{"compound": "rs-GaN doped with 8.33 cation% Be and 8.33 anion% O", "system": "stress-free, one quasi-random Ga44Be4N44O4 cell", "method": "r²SCAN+rVV10", "volume per cation site [Å³]": 18.53}
{"compound": "LuIrSi", "space_group": "Pnma", "system": "r2SCAN structure, axes b < a < c", "method": "DFT-r2SCAN", "ballistic conductance per area (across the (001) plane) [×10¹⁵ S/m²]": 0.221, "ballistic conductance per area (across the (100) plane) [×10¹⁵ S/m²]": 0.184, "ballistic conductance per area (across the (010) plane) [×10¹⁵ S/m²]": 0.268, "ballistic conductance per area (across the (110) plane) [×10¹⁵ S/m²]": 0.249, "ballistic conductance per area (across the (101) plane) [×10¹⁵ S/m²]": 0.215, "ballistic conductance per area (across the (011) plane) [×10¹⁵ S/m²]": 0.273}
{"compound": "gaseous SiCl2(CH2CH2CH3)(cyclo[NSiH2NHSiH2])", "method": "ωB97X-D3(BJ)", "dipole moment [D]": 2.85}
{"compound": "clean TiN(100)", "system": "reaction SiMe2(nBu)(NMe2) → C8H20NSi* + H* (by C-H scission, on the surface's metal atoms; SiMe2(nBu)(NMe2) = butyl(dimethylamino)dimethylsilane), 1.16 nm² cell", "method": "r²SCAN+rVV10", "remark": "crowded by its periodic images", "C-H distance at the transition state (a bond that the reaction breaks) [Å]": 1.67, "lower bound on the transition state's imaginary frequency [cm-1]": 1014, "zero-point correction to the transition-state energy (relative to the separated reactants) [eV]": -0.13}
{"compound": "a (110) superlattice of perovskite SrTiO3 and BaZrO3", "system": "1 and 1 cation planes in turn, stress-free, space group Fmm2, pseudocubic axes a ≤ b", "method": "DFT (LDA)", "remark": "the same calculation in PBEsol on the r2SCAN+rVV10 structure missed its lab check", "optical permittivity along a": 5.34, "optical permittivity along b": 5.34, "optical permittivity along c": 4.97}
{"compound": "wz-Al0.67Sc0.33N with Ge and compensating vacancies on 18.8% and 6.25% of the cation lattice sites, respectively", "system": "stress-free, one quasi-random Al20Sc16Ge9N48 cell, single domain", "method": "DFT-r2SCAN", "remark": "not checked against measurements", "elastic constant C11 [GPa]": 267, "elastic constant C12 [GPa]": 128, "elastic constant C13 [GPa]": 107, "elastic constant C33 [GPa]": 190, "elastic constant C44 [GPa]": 93}
{"compound": "short-circuited RuAl/BaTiO3/RuAl (001) heterostructure with Ru-terminated RuAl and with BaTiO3 in the tetragonal P4mm phase", "system": "17 cation planes thick, ending in TiO2, CsCl-type RuAl strained to fit the film, abrupt single-domain model", "method": "r²SCAN+rVV10", "remark": "not checked against measurements; the electrode is strained by up to 5.9%; carriers spilled into the film in r2SCAN+rVV10, so barriers and fields reflect a pinned band edge, not the interface", "out-of-plane zero-field polarization of the structure in the film's middle [μC/cm²]": 26.1, "electric displacement field in the film's middle [μC/cm²]": 25.1}
{"compound": "CsCl-type LiHg", "system": "r2SCAN structure", "method": "r²SCAN + spin-orbit coupling", "ballistic conductance per area (across the (001) plane) [×10¹⁵ S/m²]": 0.744, "ballistic conductance per area (across the (110) plane) [×10¹⁵ S/m²]": 0.792, "ballistic conductance per area (across the (111) plane) [×10¹⁵ S/m²]": 0.837}